Simulation summary

Q: What does r²SCAN give for the (001) surface plane of orthorhombic Sr2Cu3O5 (Immm, No. 71) (terminated by Cu over O, from the bulk band edges)?
A: The E_vac − E_VBM is 4.94 eV.

Q: What does HSE06 give for the (100) surface plane of monoclinic Na2PdF4 (P21/c, No. 14) (terminated by Na over 2 F, from the bulk band edges)?
A: The E_vac − E_VBM is 6.04 eV.

Q: What does HSE06 give for the (100) surface plane of gamma-lithium thiophosphate (terminated by Li over S, from the bulk band edges)?
A: The E_vac − E_VBM is 6.83 eV.

Q: What does r²SCAN give for the (210) surface plane of cubic PtAsP (P213, No. 198) (terminated by As over half a layer of Pt and P, from the bulk band edges)?
A: The E_vac − E_VBM is 5.23 eV.

Task: estimate the HSE06 result for the (0001) surface plane of trigonal Sr3Mg2Cu2As4 (P-3m1, No. 164) (terminated by Mg over As, from the bulk band edges).
Answer: E_vac − E_VBM 3.03 eV

Q: What does r²SCAN give for the (010) surface of Ca2PtRhO6 (C2/m) (ending in Ca2PtRhO6 over Ca2PtRhO6, from the bulk band edges)?
A: The E_vac − E_VBM is 4.50 eV.

Task: estimate the HSE06 result for the (01-13) surface plane of trigonal PtP2O6F2 (P-3, No. 147) (terminated by F over half a layer of O, P, O, O, F, Pt and O, from the bulk band edges).
Answer: E_vac − E_VBM 9.01 eV

Task: estimate the r2SCAN+U+rVV10 result for the (110) surface of NH4CoPO4·H2O (Pmn21) (ending in H over half a plane of H, O and O, from the bulk band edges).
Answer: E_vac − E_VBM 5.32 eV

Q: What does r2SCAN+rVV10 give for the (010) surface of Ba3SiO (Pnma) (ending in half a plane of Ba over O, from the bulk band edges)?
A: The E_vac − E_VBM is 1.87 eV.

Task: estimate the HSE06 result for the (010) surface of C14H16N2O8Zn (P-1) (ending in half a plane of H over O, from the bulk band edges).
Answer: E_vac − E_VBM 6.17 eV

Q: What does r²SCAN give for the (10-10) surface of Cu6GeWS8 (P63mc) (ending in half a plane of Cu4S4 over CuWS2, from the bulk band edges)?
A: The E_vac − E_VBM is 4.84 eV.

Task: estimate the r2SCAN+rVV10 result for the (100) surface of Tm2MgSe4 (Fd-3m) (ending in half a plane of Mg over Tm2Se4, from the bulk band edges) (remark: 4f levels left out).
Answer: E_vac − E_VBM 5.70 eV

Q: What does HSE06 give for the (100) surface plane of monoclinic CrF4 (chromium tetrafluoride) (C2/c, No. 15) (terminated by F over F and CrF, from the bulk band edges)?
A: The E_vac − E_VBM is 10.91 eV.

Q: What does r²SCAN give for the (100) surface of Ga2SnO4 (Ama2) (ending in half a plane of SnO over O, from the bulk band edges)?
A: The E_vac − E_VBM is 6.79 eV.

Task: estimate the HSE06 result for the (001) surface of ZnMn2F6 (P42/mnm) (ending in MnF2 over MnF2, from the bulk band edges).
Answer: E_vac − E_VBM 6.41 eV

Q: What does r²SCAN give for the (101) surface plane of tetragonal BaMg2OsH8 (P42/mmc, No. 131) (terminated by half a layer of H over H, from the bulk band edges)?
A: The E_vac − E_VBM is 5.28 eV.